First-principles data

CuAlSeTe (space group Cc, no. 9), (010) surface, 8.2 Å film
functional: HSE06
calculated E_g (direct): 2.496 eV

NaLiTe (space group P4/nmm, no. 129), (100) surface, 11.2 Å film
functional: r2SCAN+rVV10
surface energy per unit area: 0.52 J m-2

Ti2AlC MAX phase (space group P6_3/mmc, no. 194), Sc_Ti, 6.25% Sc
functional: HSE06
density of states within about 0.4 eV of the Fermi energy: 0.280 states/eV per atom

BaSeP2O8 (space group C2/m, no. 12)
functional: PBEsol
remark: doubtful
hole conductivity effective mass (directional harmonic mean): 2.562 m_0

ordered ZnSnP1.5Sb0.5 (space group C2, no. 5), Li_Zn, 12.5% Li
functional: HSE06
calculated largest energy gap near the Fermi level: 0.994 eV
calculated E_LUMO − E_HOMO: 0.000 eV

Pt2CoNi4Al7 (space group Pm, no. 6)
functional: BEEF-vdW
density of states within about 0.4 eV of the Fermi energy: 0.453 states/eV per atom
degree of spin polarisation around E_F: -4.08 %
largest atomic spin magnetic moment: 0.580 μ_B
formation energy referenced to the P2/m phases of Pt2Ni5Al7 and Pt2Co5Al7: 4.404 meV atom⁻¹

Pb2SeTe (space group Pm), Bi substituting for Te (site 3 of 3), 1 in 6
functional: PBEsol
substitution energy E_sub: 1.34 eV

Sc2Ni6Si (space group P-3m1, no. 164), (0001) surface, 5.3 Å film
functional: SG4
density of states within about 0.2 eV of the Fermi energy: 0.723 states/eV per atom

ScIrGa (space group Pnma, no. 62), Pb_Ga, 1 in 8
functional: HSE06
substitution energy E_sub: 1.50 eV

LaNi2Ga, film with its surfaces parallel to the (10-10) planes, about 11 Å thick (on the ordered crystal's own axes), with Lu for the outermost La
functional: PBEsol
mean distance to the closest neighbouring atom: 2.484 Å
vertical height h between the lowest and highest atoms: 9.242 Å
first-neighbor distance from a substitutional site to the film's host atoms: 2.667 Å

K2IrBr6 (space group C2/m, no. 12), (001) surface, 5.9 Å film
functional: r2SCAN
density of states within about 0.2 eV of the Fermi energy: 0.469 states/eV per atom
degree of spin polarisation around E_F: -86.14 %
largest atomic spin magnetic moment: 0.598 μ_B

rock-salt ThC (space group Fm-3m, no. 225), (001) surface, 13.2 Å film
functional: rev-vdW-DF2
density of states within about 0.2 eV of the Fermi energy: 0.405 states/eV per atom

Hf7C3 (space group R-3m, no. 166), Zr_Hf (site 4 of 4), 1 in 28
functional: r2SCAN+SOC
density of states within about 0.4 eV of the Fermi energy: 0.549 states/eV per atom

cubic Laves phase EuPt2, Fe_Pt, 1 in 16
functional: PBEsol
cell parameter a: 7.647 Å
average distance from the impurity site to the 6 nearest atoms: 2.595 Å
relative change in mean atomic volume: -0.744 %

Sr2CeO4 (space group Pbam, no. 55), (100) surface, 15.2 Å film
functional: HSE06
calculated E_g: 3.25 eV

Sc2ZnN (space group Cmcm, no. 63)
functional: MACE-MPA-0 (machine-learned potential)
volume: 15.3 Å3/atom

K2CdSnS4 (space group C2, no. 5), K_i[0], 32-atom cell
functional: PBEsol
remark: doubtful: the moment doesn't fit the electron count, so bands are partly filled on this k-mesh
net μ_spin per cell: 0.750 μ_B
largest atomic spin magnetic moment: 0.137 μ_B

La3Ni4Ga2 (space group C2/m), (010) surface, 8.4 Å film
functional: HSE06
density of states within about 0.2 eV of the Fermi energy: 0.575 states/eV per atom

ordered Mg0.2Cd0.8Se0.4Te0.6 (space group Cm, no. 8)
functional: HSE06
cell parameter a: 14.93 Å
unit-cell parameter b: 4.511 Å
lattice constant c: 11.03 Å

Pd2Ni2AgIn5 (space group P3m1)
functional: r2SCAN
density of states within about 0.4 eV of the Fermi energy: 0.410 states/eV per atom

MnAuO3 (space group P2_1/m, no. 11), (100) surface, 13.3 Å film
functional: PBEsol
remark: not the ground state
E_vac − E_F: 5.74 eV

ScHf2Cu9 (space group C2/m, no. 12), Ag_Cu (site 3 of 3), 1 in 27
functional: r2SCAN
substitution energy E_sub: 0.69 eV

CoTeO3 (space group Pnma, no. 62), (100) surface, 12.0 Å film
functional: HSE06
remark: not the ground state
E_vac − E_VBM: 7.01 eV

SrNiSO2 (space group Cmcm, no. 63)
functional: PET-MAD-S 1.6 (machine-learned potential)
maximum zone-centre phonon frequency ω_max of the modelled cell: 598.0 cm-1